Simulation summary

At the RPBE level, cubic FeIr$_3$ (Pm$\bar{3}$m) (pH: 0, face: (1 1 1)) shows a DFT-RPBE potential for formation of adsorbed OH of 0.67 V and a RPBE-calculated electrosorption valency of adsorbed OH of -1.1.